Simulation summary

Crystal & System & Functional & Remark & Isotropic ¹⁷O hyperfine coupling [MHz] & Principal ¹⁷O hyperfine value (smallest in size) [MHz] & Principal ¹⁷O hyperfine value (middle in size) [MHz] & Principal ¹⁷O hyperfine value (largest in size) [MHz] \\
\hline
In-Ga-Zn oxide (amorphous, 5:1:6 metal atomic ratio) & O atom (neighbours Ga at 1.84 Å (which has 3 O), Zn at 2.07 Å (5 O), In at 2.21 Å (5 O), In at 2.56 Å (5 O); 2.49 Å from the defect) at an O vacancy holding one H (charge 0; as H on metal; the missing O was bonded to 3 In and 1 Ga; nearest metals In at 2.2 Å, Ga at 2.5 Å, In at 2.7 Å, In at 2.9 Å and Zn at 3.4 Å) & DFT (r2SCAN) & not checked against measurements; a learned potential made the glass; it may ionize in a larger cell; this form is never the stable one in HSE06 & -44.2 & -33.2 & -33.3 & -66.1 \\
amorphous InGaZnO4 (cooled at 3 K/ps) & O atom (neighbours Zn at 1.97 Å (which has 4 O), In at 2.17 Å (6 O), Zn at 2.22 Å (5 O), In at 2.26 Å (6 O); 2.48 Å from the defect) with the most spin in its sphere at interstitial H (charge 0; as H on metal; nearest metals Zn at 1.7 Å, Zn at 1.8 Å, Ga at 2.9 Å, Zn at 3.4 Å and Zn at 3.5 Å) & DFT (r2SCAN) & a learned potential made the glass; this form is never the stable one in HSE06 & -35.0 & -1.0 & -1.0 & -104 \\
In-Ga-Zn oxide (amorphous, 2:3:1 metal atomic ratio) & O atom (neighbours Ga at 1.83 Å (which has 4 O), Ga at 1.96 Å (4 O), Ga at 2.00 Å (5 O); 2.84 Å from the defect) at an O vacancy (charge +1; the missing O was bonded to 1 In and 2 Ga; nearest metals Ga at 1.9 Å, In at 2.6 Å, Ga at 2.8 Å, In at 3.2 Å and Ga at 3.5 Å) & DFT (r2SCAN) & not checked against measurements; a learned potential made the glass; it may ionize in a larger cell; this form is never the stable one in HSE06 & -82.0 & -75.0 & -75.0 & -96.0 \\
In-Ga-Zn oxide (amorphous, 1:2:1 metal atomic ratio) & O atom (neighbours Ga at 1.81 Å (which has 3 O), In at 2.09 Å (6 O), In at 2.09 Å (5 O); 2.91 Å from the defect) at an O vacancy (charge +1; the missing O was bonded to 1 In, 1 Ga and 1 Zn; nearest metals Ga at 1.9 Å, In at 2.1 Å, Zn at 2.1 Å, Zn at 3.4 Å and Ga at 3.5 Å) & HSE06 on r2SCAN geometries & not checked against measurements; a learned potential made the glass; this form is never the stable one in HSE06 & -28.4 & -21.3 & -21.5 & -42.3 \\
amorphous gallium zinc oxide with an atomic Ga:Zn ratio of 1:1 & O atom (neighbours Ga at 1.83 Å (which has 3 O), Ga at 1.87 Å (4 O), Zn at 2.04 Å (4 O); 1.96 Å from the defect) at an O vacancy holding one H (charge 0; as H on metal; the missing O was bonded to 2 Ga and 1 Zn; nearest metals Zn at 1.9 Å, Ga at 1.9 Å, Ga at 2.3 Å, Zn at 3.3 Å and Ga at 3.3 Å) & DFT (r2SCAN) & not checked against measurements; a learned potential made the glass; this form is never the stable one in HSE06 & -45.7 & -30.0 & -30.6 & -76.5 \\
In-Ga-Zn oxide (amorphous, 3:2:1 metal atomic ratio) & O atom (neighbours Zn at 2.03 Å (which has 5 O), In at 2.13 Å (5 O), In at 2.17 Å (5 O), In at 2.19 Å (4 O); 2.76 Å from the defect) at an O vacancy (charge +1; the missing O was bonded to 3 In and 1 Ga; nearest metals In at 1.9 Å, In at 2.3 Å, In at 2.5 Å, Ga at 2.8 Å and In at 3.8 Å) & HSE06 on r2SCAN geometries & not checked against measurements; a learned potential made the glass; it may ionize in a larger cell; this form is never the stable one in HSE06 & -119 & -104 & -105 & -147 \\
amorphous gallium zinc oxide with an atomic Ga:Zn ratio of 1:5 & O atom (neighbours Zn at 1.87 Å (which has 2 O), Zn at 2.01 Å (4 O), Zn at 2.05 Å (4 O), Zn at 2.12 Å (4 O); 3.01 Å from the defect) at an O vacancy (charge +1; the missing O was bonded to 4 Zn; nearest metals Zn at 1.7 Å, Zn at 1.9 Å, Zn at 2.1 Å, Zn at 2.5 Å and Zn at 3.4 Å) & HSE06 on r2SCAN geometries & not checked against measurements; a learned potential made the glass; this form is never the stable one in HSE06 & -19.9 & -10.6 & -10.9 & -38.4 \\
amorphous In-Ga-Zn oxide (In:Ga:Zn = 1:4:1) & O atom (neighbours Zn at 1.98 Å (which has 4 O), Zn at 1.98 Å (5 O), Ga at 2.13 Å (5 O), In at 2.24 Å (5 O); 3.35 Å from the defect) at an O vacancy (charge +1; the missing O was bonded to 1 In, 1 Ga and 1 Zn; nearest metals Ga at 1.7 Å, In at 2.0 Å, Zn at 2.5 Å, Ga at 3.2 Å and Ga at 3.5 Å) & DFT (r2SCAN) & not checked against measurements; a learned potential made the glass; this form is never the stable one in HSE06 & -44.0 & -31.4 & -31.4 & -69.2 \\